First-principles data

elementary step MoBr4* → MoBr3* + Br* on N-covered Mo(110) with 8.0 preadsorbed N atoms per nm², cell cross-section 1.12 nm^2 by harmonic transition-state theory on optB88-vdW//rev-vdW-DF2 (remark: the same calculation in rev-vdW-DF2 missed its lab check on clean surfaces' barriers; the layer rearranges into a higher form than its reference, and a lower one may exist; an adsorbed state may be short-lived; it may split as it lands; the saddle has no imaginary mode on a rigid slab) → log₁₀ of the forward rate constant kf (s⁻¹) at 200 °C 7.9, log₁₀ of the forward rate constant kf (s⁻¹) at 300 °C 8.8, log₁₀ of the forward rate constant kf (s⁻¹) at 400 °C 9.4
H–N bond cleavage in adsorbed NH, leaving H* and N*, on IrAl(110) with mixed Al/Ir termination by harmonic transition-state theory on rev-vdW-DF2 (remark: this method missed its lab check on barriers) → log₁₀ of the forward rate constant kf (s⁻¹) at 200 °C -1.6, log₁₀ of the forward rate constant kf (s⁻¹) at 300 °C 1.1, log₁₀ of the forward rate constant kf (s⁻¹) at 400 °C 2.9, log10 of the reverse rate constant in s⁻¹ at 300 °C, per site at unit coverages 2.7
surface reaction SiH2CH3(ads) → SiHCH3(ads) + H(ads) on C49-TiSi2(021) with Si termination (lattice parameters a < c < b) by harmonic transition-state theory on RPBE//rev-vdW-DF2 → log₁₀ of the forward rate constant kf (s⁻¹) at 200 °C 8.7, log₁₀ of the forward rate constant kf (s⁻¹) at 300 °C 9.4, log₁₀ of the forward rate constant kf (s⁻¹) at 400 °C 9.9, log10 of the reverse rate constant in s⁻¹ at 300 °C, per site at unit coverages 8.9
cleavage of hydrogen from surface-bound CH4, with CH3 and H both staying adsorbed, on Mo5Si3(110) terminated by silicon by harmonic transition-state theory on RPBE//rev-vdW-DF2 → log₁₀ of the forward rate constant kf (s⁻¹) at 200 °C -4.3, log₁₀ of the forward rate constant kf (s⁻¹) at 300 °C -2.0, log₁₀ of the forward rate constant kf (s⁻¹) at 400 °C -0.3, log10 of the reverse rate constant in s⁻¹ at 300 °C, per site at unit coverages 1.6, log10 of the reaction probability per incident gas molecule at 300 °C -15.0
CHCCH* → CHC* + CH* on hex. MoSi2(10-11) (Si-term.) by harmonic transition-state theory on rev-vdW-DF2 (remark: this method missed its lab check on barriers) → log₁₀ of the forward rate constant kf (s⁻¹) at 200 °C -6.5, log₁₀ of the forward rate constant kf (s⁻¹) at 300 °C -3.0, log₁₀ of the forward rate constant kf (s⁻¹) at 400 °C -0.6, log10 of the reverse rate constant in s⁻¹ at 300 °C, per site at unit coverages -0.9
dissociation step *CHNC → *CH + *CN on the (111) facet of Ir by harmonic transition-state theory on r2SCAN+rVV10//rev-vdW-DF2 (remark: the same calculation in rev-vdW-DF2 missed its lab check on barriers) → log₁₀ of the forward rate constant kf (s⁻¹) at 200 °C 5.9, log₁₀ of the forward rate constant kf (s⁻¹) at 300 °C 7.1, log₁₀ of the forward rate constant kf (s⁻¹) at 400 °C 8.0, log10 of the reverse rate constant in s⁻¹ at 300 °C, per site at unit coverages -0.8
dissociation of adsorbed CH3N(C)CH2 into adsorbed CH3N(C)CH and H on W(110) by harmonic transition-state theory on optB88-vdW//rev-vdW-DF2 (remark: the same calculation in rev-vdW-DF2 missed its lab check on barriers) → log₁₀ of the forward rate constant kf (s⁻¹) at 200 °C 8.3, log₁₀ of the forward rate constant kf (s⁻¹) at 300 °C 9.1, log₁₀ of the forward rate constant kf (s⁻¹) at 400 °C 9.8, log10 of the reverse rate constant in s⁻¹ at 300 °C, per site at unit coverages 4.9
surface reaction TaI2* + H* → TaI* + HI* on the Si-terminated TaSi2(10-12) surface by harmonic transition-state theory on r2SCAN+rVV10//rev-vdW-DF2 (remark: the same calculation in rev-vdW-DF2 missed its lab check on barriers; the surface itself rearranges) → log10 of the forward rate coefficient in s⁻¹ per surface site at 200 °C, for unit coverages of the reactants -4.6, log10 of the forward rate coefficient in s⁻¹ per surface site at 300 °C, for unit coverages of the reactants -1.5, log10 of the forward rate coefficient in s⁻¹ per surface site at 400 °C, for unit coverages of the reactants 0.7
Al(C2H5)3* dissociation to Al(C2H5)2* and C2H5* on Al–Ni-terminated NiAl(110) with an adlayer of 12.8 Al atoms nm⁻², cell cross-section 0.94 nm^2 by harmonic transition-state theory on rev-vdW-DF2 (remark: this method missed its lab check on clean surfaces' barriers; an adsorbed state may be short-lived; no saddle, as the path falls straight to the products; may be too fast, as any rise to the separated fragments isn't counted) → log₁₀ of the forward rate constant kf (s⁻¹) at 200 °C 12.4, log₁₀ of the forward rate constant kf (s⁻¹) at 300 °C 12.4, log₁₀ of the forward rate constant kf (s⁻¹) at 400 °C 12.4
reaction Al(CH3)2(Cp)* → Al(CH3)(Cp)* + CH3* on Al/Co-terminated CoAl(110) by harmonic transition-state theory on r2SCAN+rVV10//rev-vdW-DF2 (remark: the same calculation in rev-vdW-DF2 missed its lab check on barriers; no saddle, as the path falls straight to the products; the slab's lower magnetic state isn't used) → log₁₀ of the forward rate constant kf (s⁻¹) at 200 °C 12.6, log₁₀ of the forward rate constant kf (s⁻¹) at 300 °C 12.8, log₁₀ of the forward rate constant kf (s⁻¹) at 400 °C 12.9, log10 of the reverse rate constant in s⁻¹ at 300 °C, per site at unit coverages -0.6, log10 of the reaction probability per incident gas molecule at 300 °C 0.0
dissociation step *RuO(C6H6) → *RuO + *C6H6 on the (10-15) facet of Ru by harmonic transition-state theory on optB88-vdW//rev-vdW-DF2 (remark: the same calculation in rev-vdW-DF2 missed its lab check on barriers; a bond is so stretched that an adsorbate may be little more than its pieces) → log₁₀ of the forward rate constant kf (s⁻¹) at 200 °C 10.8, log₁₀ of the forward rate constant kf (s⁻¹) at 300 °C 11.2, log₁₀ of the forward rate constant kf (s⁻¹) at 400 °C 11.5
dissociation of Ta(NH2)I3* into Ta(NH2)I2* and I* on N-terminated ε-TaN(10-11) by harmonic transition-state theory on rev-vdW-DF2 (remark: this method missed its lab check on barriers; further bonds break past the saddle) → log₁₀ of the forward rate constant kf (s⁻¹) at 200 °C 12.0, log₁₀ of the forward rate constant kf (s⁻¹) at 300 °C 12.0, log₁₀ of the forward rate constant kf (s⁻¹) at 400 °C 12.1, log10 of the reverse rate constant in s⁻¹ at 300 °C, per site at unit coverages 7.3
SiClN(CH3)2* → N(CH3)2* + SiCl* on TiSi(210) (Si-term., b < c < a) by harmonic transition-state theory on RPBE//rev-vdW-DF2 (remark: the saddle has no imaginary mode on a rigid slab) → log₁₀ of the forward rate constant kf (s⁻¹) at 200 °C 4.5, log₁₀ of the forward rate constant kf (s⁻¹) at 300 °C 6.2, log₁₀ of the forward rate constant kf (s⁻¹) at 400 °C 7.3, log10 of the reverse rate constant in s⁻¹ at 300 °C, per site at unit coverages 11.8
reaction CH3CH2CH2CH* → CH3CH2CH2C* + H* on Si-terminated ZrSi2(021) (axes c < a < b) by harmonic transition-state theory on RPBE//rev-vdW-DF2 → log₁₀ of the forward rate constant kf (s⁻¹) at 200 °C 5.3, log₁₀ of the forward rate constant kf (s⁻¹) at 300 °C 6.7, log₁₀ of the forward rate constant kf (s⁻¹) at 400 °C 7.6, log10 of the reverse rate constant in s⁻¹ at 300 °C, per site at unit coverages 3.4
the reaction SiH2* → SiH* + H* on Rh(111) by harmonic transition-state theory on RPBE//rev-vdW-DF2 (remark: a bond is so stretched that an adsorbate may be little more than its pieces; further bonds break past the saddle) → log₁₀ of the forward rate constant kf (s⁻¹) at 200 °C 12.9, log₁₀ of the forward rate constant kf (s⁻¹) at 300 °C 12.9, log₁₀ of the forward rate constant kf (s⁻¹) at 400 °C 12.9
surface reaction CH3CH2C(O)CCHCHCH* + O* ⟶ CH3CH2C(O)CCHCHC* + OH* on the Co(0001) slab by harmonic transition-state theory on r2SCAN+rVV10//rev-vdW-DF2 (remark: the same calculation in rev-vdW-DF2 missed its lab check on barriers) → log10 of the forward rate coefficient in s⁻¹ per surface site at 200 °C, for unit coverages of the reactants 3.1, log10 of the forward rate coefficient in s⁻¹ per surface site at 300 °C, for unit coverages of the reactants 4.8, log10 of the forward rate coefficient in s⁻¹ per surface site at 400 °C, for unit coverages of the reactants 6.1